{"formula": "substitutional F on the O site in amorphous Ga-Zn-O (Ga:Zn = 5:1)", "xc": "hybrid DFT (HSE06)", "remark": "a learned potential made the glass; not checked against measurements; the sites that gave a value needn't be typical", "standard deviation over sites of the reaction energy of filling the O vacancy (from ½F2, charge 0 when empty and +1 when filled, Fermi level at the conduction band minimum) [eV]": 0.57, "standard deviation over sites of the reaction energy of filling the O vacancy (from ½F2, charge +2 when empty and +1 when filled, Fermi level at the conduction band minimum) [eV]": 0.43}
{"formula": "substitutional Cl on the O site in amorphous In-Ga-O (In:Ga = 3:1)", "xc": "HISS", "remark": "a learned potential made the glass; not checked against measurements", "standard deviation over sites of the reaction energy of filling the O vacancy (from ½Cl2, charge +2 when empty and +1 when filled, Fermi level at the conduction band minimum) [eV]": 0.66}
{"formula": "substitutional F on the O site in amorphous Ga-Zn-O (Ga:Zn = 1:2)", "xc": "DD-PBE0", "remark": "a learned potential made the glass; not checked against measurements", "standard deviation over sites of the reaction energy of filling the O vacancy (from ½F2, charge 0 when empty and +1 when filled, Fermi level at the conduction band minimum) [eV]": 0.39, "standard deviation over sites of the reaction energy of filling the O vacancy (from ½F2, charge +2 when empty and +1 when filled, Fermi level at the conduction band minimum) [eV]": 0.43}
{"formula": "Cl on O's site in amorphous In-Ga-Zn oxide (In:Ga:Zn = 5:1:3)", "xc": "HSE06 (relaxed in HSE06)", "remark": "a learned potential made the glass; not checked against measurements; the sites that gave a value needn't be typical", "standard deviation over sites of the reaction energy of filling the O vacancy (from ½Cl2, charge 0 when empty and +1 when filled, Fermi level at the conduction band minimum) [eV]": 0.69, "standard deviation over sites of the reaction energy of filling the O vacancy (from ½Cl2, charge +2 when empty and +1 when filled, Fermi level at the conduction band minimum) [eV]": 1.00}
{"formula": "Cl on O's site in amorphous Ga-Zn oxide (Ga:Zn = 2:1)", "xc": "HISS", "remark": "a learned potential made the glass; not checked against measurements", "standard deviation over sites of the reaction energy of filling the O vacancy (from ½Cl2, charge 0 when empty and +1 when filled, Fermi level at the conduction band minimum) [eV]": 0.39, "standard deviation over sites of the reaction energy of filling the O vacancy (from ½Cl2, charge +2 when empty and +1 when filled, Fermi level at the conduction band minimum) [eV]": 0.22}